{"formula": "CdGeAs4P2", "sg": "P-6m2", "case": "at 6 GPa", "xc": "DFT-PBEsol", "relative change in volume ΔV/V_0 [%]": -6.257}
{"formula": "VHfZrNbO8", "sg": "I-4", "case": "at 3 GPa", "xc": "DFT-r2SCAN", "relative change in volume ΔV/V_0 [%]": -1.501}
{"formula": "Cu3TaTi2", "sg": "P3m1", "case": "at 15 GPa", "xc": "DFT-PBEsol", "relative change in volume ΔV/V_0 [%]": -8.677}
{"formula": "Ga2YLaO6", "sg": "R32", "case": "at 10 GPa", "xc": "DFT-PBE", "relative change in volume ΔV/V_0 [%]": -5.246}
{"formula": "HfAl2CaO6", "sg": "R32", "case": "at 7.5 GPa", "xc": "DFT-r2SCAN", "relative change in volume ΔV/V_0 [%]": -3.388}
{"formula": "InTe-I", "case": "at 2 GPa", "xc": "DFT-PBE", "relative change in volume ΔV/V_0 [%]": -8.098}
{"formula": "Hf2S", "sg": "P63/mmc", "case": "at 12 GPa", "xc": "DFT-PBE", "relative change in volume ΔV/V_0 [%]": -7.457}
{"formula": "PbRbI2Br", "sg": "P4/mmm", "case": "at 1 GPa", "xc": "DFT-PBEsol", "relative change in volume ΔV/V_0 [%]": -4.701}
{"formula": "K5NaSe3", "sg": "P-62m", "case": "at 3 GPa", "xc": "DFT-PBE", "relative change in volume ΔV/V_0 [%]": -17.26}
{"formula": "Ti3ZrNb2N6", "sg": "P3m1", "case": "at 8 GPa", "xc": "DFT-r2SCAN", "relative change in volume ΔV/V_0 [%]": -2.541}
{"formula": "TaBiBa2O6", "sg": "P4/mmm", "case": "at 16 GPa", "xc": "DFT-PBE", "relative change in volume ΔV/V_0 [%]": -10.26}
{"formula": "LaBiGa2O6", "sg": "P4/mmm", "case": "at 2.5 GPa", "xc": "DFT-PBE", "relative change in volume ΔV/V_0 [%]": -1.371}
{"formula": "Sn5C4Ge", "sg": "R3m", "case": "at 20 GPa", "xc": "DFT-PBEsol", "relative change in volume ΔV/V_0 [%]": -14.07}
{"formula": "WMoCo6", "sg": "P-6m2", "case": "at 5 GPa", "xc": "DFT-PBEsol", "relative change in volume ΔV/V_0 [%]": -1.606}
{"formula": "Zn2Hg3CdO6", "sg": "P3m1", "case": "at 3 GPa", "xc": "DFT-r2SCAN", "relative change in volume ΔV/V_0 [%]": -2.988}
{"formula": "Zn5MgSb4", "sg": "P-42m", "case": "at 3 GPa", "xc": "DFT-PBE", "relative change in volume ΔV/V_0 [%]": -5.887}